crystal, symmetry, system, method, ionization potential [eV]
monoclinic ordered Hf0.5Ti0.5O2, C2/m, "(100) face, d_slab = 18.1 Å", GGA-PBEsol, 7.13
In4Se3S, C2/m, "sheet, 2 layers", HSE06@PBE, 6.11